DFT results

Task: estimate the r²SCAN+rVV10 result for one H₂ molecule on free-standing monolayer 1H-MoS₂, vacancy of one Mo plus all six S neighbours (at its physisorption site) (remark: the molecule can also react with the sheet).
Answer: H-H bond length in the molecule 0.744 Å, maximum atomic displacement in the sheet 0.00 Å and net spin magnetic moment μ_s 6 μB